compound  symmetry  system  method  result
chalcopyrite zinc tin diphosphide  -  -  AMSET without the carriers' screening of phonons (r2SCAN's bands fitted to HSE06's, with spin-orbit coupling)  p-type carrier mobility at 900 K computed with AMSET 53 cm2/V·s; (S²σ)_max for hole doping (AMSET, T = 900 K) 66.7 μW/(cm K²); p-type Seebeck coefficient S (10¹⁹ cm⁻³, 900 K, AMSET) 479 μV K⁻¹; figure of merit zT at 900 K and optimal hole doping, using an assumed value of κl 2.10; hole drift mobility along the second-best axis at T = 900 K from AMSET 53 cm2/V·s; hole POP scattering rate at 900 K (undoped crystal) 59.6 per ps
BaS4Sn3  #6  -  AMSET without the carriers' screening of phonons (r2SCAN's bands fitted to HSE06's, with spin-orbit coupling)  p-type carrier mobility at 900 K computed with AMSET 12 cm2/V·s; (S²σ)_max for hole doping (AMSET, T = 900 K) 4.6 μW/(cm K²); p-type Seebeck coefficient S (10¹⁹ cm⁻³, 900 K, AMSET) 355 μV K⁻¹; figure of merit zT at 900 K and optimal hole doping, using an assumed value of κl 0.34; hole drift mobility along the second-best axis at T = 900 K from AMSET 14 cm2/V·s; hole POP scattering rate at 900 K (undoped crystal) 285.0 per ps
GeHg2P4Si  #82  -  AMSET without the carriers' screening of phonons (r2SCAN's bands fitted to HSE06's, with spin-orbit coupling)  p-type carrier mobility at 900 K computed with AMSET 28 cm2/V·s; (S²σ)_max for hole doping (AMSET, T = 900 K) 36.7 μW/(cm K²); p-type Seebeck coefficient S (10¹⁹ cm⁻³, 900 K, AMSET) 460 μV K⁻¹; figure of merit zT at 900 K and optimal hole doping, using an assumed value of κl 1.43; hole drift mobility along the second-best axis at T = 900 K from AMSET 26 cm2/V·s; hole POP scattering rate at 900 K (undoped crystal) 98.1 per ps
Br2I2Ta  #71  -  AMSET without the carriers' screening of phonons (r2SCAN's bands fitted to HSE06's, with spin-orbit coupling)  p-type carrier mobility at 900 K computed with AMSET 0.0 cm2/V·s; (S²σ)_max for hole doping (AMSET, T = 900 K) 2.0 μW/(cm K²); p-type Seebeck coefficient S (10¹⁹ cm⁻³, 900 K, AMSET) 633 μV K⁻¹; figure of merit zT at 900 K and optimal hole doping, using an assumed value of κl 0.17; hole drift mobility along the second-best axis at T = 900 K from AMSET 0.0 cm2/V·s; hole POP scattering rate at 900 K (undoped crystal) 718.5 per ps
Ba3P4Sn2  #14  -  AMSET without the carriers' screening of phonons (r2SCAN's bands fitted to HSE06's, with spin-orbit coupling)  p-type carrier mobility at 900 K computed with AMSET 1 cm2/V·s; (S²σ)_max for hole doping (AMSET, T = 900 K) 2.9 μW/(cm K²); p-type Seebeck coefficient S (10¹⁹ cm⁻³, 900 K, AMSET) 535 μV K⁻¹; figure of merit zT at 900 K and optimal hole doping, using an assumed value of κl 0.23; hole drift mobility along the second-best axis at T = 900 K from AMSET 1 cm2/V·s; hole POP scattering rate at 900 K (undoped crystal) 479.4 per ps
Cu2MgS4Si  #31  -  AMSET without the carriers' screening of phonons (r2SCAN's bands fitted to HSE06's, with spin-orbit coupling)  p-type carrier mobility at 900 K computed with AMSET 4 cm2/V·s; (S²σ)_max for hole doping (AMSET, T = 900 K) 9.1 μW/(cm K²); p-type Seebeck coefficient S (10¹⁹ cm⁻³, 900 K, AMSET) 521 μV K⁻¹; figure of merit zT at 900 K and optimal hole doping, using an assumed value of κl 0.57; hole drift mobility along the second-best axis at T = 900 K from AMSET 3 cm2/V·s; hole POP scattering rate at 900 K (undoped crystal) 245.0 per ps
CaCd2O3  #71  temperature: 900, carriers: holes, doping: 19  AMSET, without screening, in r2SCAN with spin-orbit coupling  p-type carrier mobility at 900 K computed with AMSET 1 cm2/V·s; p-type Seebeck coefficient S (10¹⁹ cm⁻³, 900 K, AMSET) 643 μV K⁻¹; (S²σ)_max for hole doping (AMSET, T = 900 K) 11.8 μW/(cm K²)
CuN2P  #122  -  AMSET without the carriers' screening of phonons (r2SCAN's bands fitted to HSE06's, with spin-orbit coupling)  p-type carrier mobility at 900 K computed with AMSET 1 cm2/V·s; (S²σ)_max for hole doping (AMSET, T = 900 K) 7.4 μW/(cm K²); p-type Seebeck coefficient S (10¹⁹ cm⁻³, 900 K, AMSET) 667 μV K⁻¹; figure of merit zT at 900 K and optimal hole doping, using an assumed value of κl 0.62; hole drift mobility along the second-best axis at T = 900 K from AMSET 1 cm2/V·s; hole POP scattering rate at 900 K (undoped crystal) 198.7 per ps
AsCaLi  #62  -  AMSET without the carriers' screening of phonons (r2SCAN's bands fitted to HSE06's, with spin-orbit coupling)  p-type carrier mobility at 900 K computed with AMSET 10 cm2/V·s; (S²σ)_max for hole doping (AMSET, T = 900 K) 7.1 μW/(cm K²); p-type Seebeck coefficient S (10¹⁹ cm⁻³, 900 K, AMSET) 374 μV K⁻¹; figure of merit zT at 900 K and optimal hole doping, using an assumed value of κl 0.41; hole drift mobility along the second-best axis at T = 900 K from AMSET 9 cm2/V·s; hole POP scattering rate at 900 K (undoped crystal) 292.8 per ps